First-principles data

At the PET-OMat-S (machine-learned potential) level, orthorhombic ZrMoWN3 (space group Imm2) (remark: without LO-TO splitting) shows a highest Γ-point phonon frequency of 810 cm^-1.

At the HSE level, monoclinic Au2In2Te3S (space group C2) shows a calculated minimum direct band gap of 0.646 eV.

At the HSE level, InGa2Se4 (space group P-42m) (remark: doubtful: it includes the strain energy of another functional's geometry) shows a ΔH_f of -0.55 eV atom⁻¹.

At the rev-vdW-DF2 level, monoclinic RbVOI4 (space group C2/m) shows a net magnetic moment μ of 0.07 μB per atom.

At the MGGAC level, tetragonal Fe2Ni9As (space group P4/mmm) shows a density of electronic states g(E) within roughly 0.4 eV on either side of the Fermi level of 0.639 states/eV per atom, a spin polarization around the Fermi energy of -51.83 % and a max. atomic spin moment m_s of 3.241 μB.

At the M06-SX level, tetragonal Zr3Cr2C2N3 (space group I4mm) shows a calculated band gap of 0.00 eV.

According to mBEEF, tetragonal Pb4V3O10 (space group I4/mmm) has a net magnetic moment μ of 0.18 μB per atom.

At the r²SCAN+D3(BJ) level, 1T-TiSe2 (space group P-3m1) (+1.5% uniaxial strain along [11-20]) shows an average transverse strain of -0.375 %.

At the MACE-MPA-0 (machine-learned potential) level, tetragonal NbRuIr2 (space group P4/mmm) shows a ΔH_f of -0.48 eV atom⁻¹.

At the MACE-MPA-0 (machine-learned potential) level, RhCo5Ni4 (space group P3m1) (-1.5% biaxial strain in the (0001) plane) shows a volume of 11.1 Å^3/atom.

According to r²SCAN, tetragonal Sc5InN6 (space group P4/mmm) has an a of 3.205 Å, a lattice parameter c of 13.65 Å, a density of 5.016 g/cc, an average distance from each atom to its closest neighbor of 2.244 Å, a distance from nitrogen to the closest atom in its first coordination shell of 2.220 Å and a longest center-to-vertex distance in the N coordination polyhedron of 2.360 Å.

According to CAM-B3LYP, monoclinic TeAsBr (space group C2/m) (remark: doubtful: the k-mesh, or the interpolation on it, may be too coarse) has a calculated minimum direct band gap of 4.160 eV.